Calculated properties

## (101)-oriented alpha-cristobalite SiO2 with 4.9 Q3 Si-OH surface sites per nm², band of the bend of OH bonded to Si (2 modes per cell) at the reacting site before the step O-HfI3* + NH3 → O-HfI2(NH2)* + HI (earlier: HfI4 binds at O-H and loses I as HI), 1.6 nm² cell
rev-vdW-DF2 results
remark: not checked against measurements
IR intensity per cell from the dynamic dipole normal to the surface: 110 km/mol